DFT results

We ran MS0 on D024 TiPt3 and found that its D(E) averaged from about 0.4 eV below to about 0.4 eV above EF is 0.474 states/eV per atom.
When Y at the Au position (Y_Au) in Au3Cu [Pm-3m, No. 221] (site fraction 1/24) is calculated with DFT (PBEsol), the D(E) averaged from about 0.4 eV below to about 0.4 eV above EF is 0.324 states/eV per atom.
When Ti6Cu5Al [P4mm, No. 99] is calculated with DFT-LDA, the D(E) averaged from about 0.4 eV below to about 0.4 eV above EF is 0.600 states/eV per atom.
We ran DFT (PBEsol) on Sn substituting for Nb in Nb3Rh [Pm-3n] (1 in 24) and found that its D(E) averaged from about 0.4 eV below to about 0.4 eV above EF is 0.868 states/eV per atom.
We ran DFT (r2SCAN) on Ti3Co5 [Cmmm, No. 65] (remark: doubtful: it relaxed to a cell whose proportions differ from the given one's by over 8%) and found that its D(E) averaged from about 0.4 eV below to about 0.4 eV above EF is 0.736 states/eV per atom, its near-EF spin polarization is -1.02 % and its largest local spin magnetic moment μ_spin is 1.550 μB.
We ran DFT (r2SCAN) on Ag at the Ni position (Ag_Ni) in Y5NiPb3 [P63/mcm, No. 193] (site fraction 1/4) and found that its D(E) averaged from about 0.4 eV below to about 0.4 eV above EF is 0.655 states/eV per atom.
When Ag at the Mg position (Ag_Mg) (6-fold site) in CaMg4Rh [Pmma, No. 51] (site fraction 1/16) is calculated with LAK, the D(E) averaged from about 0.4 eV below to about 0.4 eV above EF is 0.470 states/eV per atom.
When a neutral vacant C site (Va_C) (site 4 of 6) in Cr3WMo2C6 [P3m1, No. 156] (cell size N_atoms = 48) is calculated with r2SCAN+SOC, the D(E) averaged from about 0.4 eV below to about 0.4 eV above EF is 0.346 states/eV per atom.
When a neutral vacant Y site (Va_Y) (next to 1 Ge and 6 Pd) in Y4Pd3Ge [Pmm2, No. 25] (cell size N_atoms = 32) is calculated with DFT (r2SCAN), the D(E) averaged from about 0.4 eV below to about 0.4 eV above EF is 0.549 states/eV per atom.
We ran DFT (PBEsol) on a neutral vacant Ag site (Va_Ag) in BaSrPdAg [F-43m, No. 216] (cell size N_atoms = 32) and found that its D(E) averaged from about 0.4 eV below to about 0.4 eV above EF is 0.545 states/eV per atom.
When a neutral vacant Ca site (Va_Ca) in Ca2Pt4ZnSn3 [P-4m2, No. 115] (cell size N_atoms = 30) is calculated with hybrid DFT (HSE06), the D(E) averaged from about 0.4 eV below to about 0.4 eV above EF is 0.426 states/eV per atom.
We ran HISS on a neutral Zn vacancy (site 2 of 3) in Ba2Au3Zn4Ge [P-4m2] (30-atom cell) and found that its D(E) averaged from about 0.4 eV below to about 0.4 eV above EF is 0.345 states/eV per atom.
When Pt at the Ni position (Pt_Ni) in Ru2NiCuAl4 [Cm, No. 8] (site fraction 1/4) is calculated with DFT (PBEsol), the D(E) averaged from about 0.4 eV below to about 0.4 eV above EF is 0.358 states/eV per atom.
We ran SOGGA on Ir at the Pt position (Ir_Pt) in Ca2RhPt3 [R-3m, No. 166] (site fraction 1/12) and found that its D(E) averaged from about 0.4 eV below to about 0.4 eV above EF is 0.489 states/eV per atom.
When Sn at the Si position (Sn_Si) in Ir2Si [Pnma, No. 62] (site fraction 1/8) is calculated with DFT (PBEsol), the D(E) averaged from about 0.4 eV below to about 0.4 eV above EF is 0.500 states/eV per atom.
When Nb at the Ta position (Nb_Ta) in ZrTaS2Te2 [P3m1, No. 156] (site fraction 1/4) is calculated with r2SCAN+D3(BJ), the D(E) averaged from about 0.4 eV below to about 0.4 eV above EF is 0.461 states/eV per atom.